Compound; Symmetry; System; Theory; Result
InGaAsSb; #156; -; DFT (PBEsol); "unit-cell parameter a 4.293 Å; c 7.151 Å; density 5.546 g cm⁻³; mean NN distance 2.610 Å; minimum nearest-neighbour distance 2.574 Å"
CoNiGe2(010) surface; #26; 11.9 Å thick layer; DFT (PBEsol); E_vac − EF 4.47 eV
cristobalite-type GeO2(001) surface; #92; 11.0 Å thick layer; MACE-MPA-0 (machine-learned potential); surface energy per unit area 1.34 J/m2
TaMo(100) surface; #65; 4.9 Å thick layer; DFT (PBE); E_vac − EF 3.75 eV